Calculated properties

We ran HISS on ZnIn4Sb4S in R3m and found that its volume is 31.8 A^3/atom.
When ordered BeBr1.5I0.5 in Cm is calculated with rVV10, the mh* (harmonic average over directions) is 2.069 mₑ, the G_VRH is 6.63 GPa, the Hill Young's modulus EH is 16.93 GPa and the Hill-averaged Poisson ratio is 0.277.
When Ta3V3Se4 in Amm2 is calculated with r²SCAN+rVV10, the D_calc is 9.385 g/cm3, the mean nearest-neighbour distance is 2.602 Å, the lattice constant a is 4.622 Å, the lattice constant b is 4.622 Å, the c lattice constant is 16.76 Å and the mean nearest-neighbour (NN) distance of tantalum for a coordination number of 10 is 2.788 Å.
When WCu2Ni in I4/mmm is calculated with HSE, the electronic density of states near the Fermi level (within about 0.2 eV) is 0.431 states/eV per atom and the mean Fermi speed is 3.682 10⁵ m/s.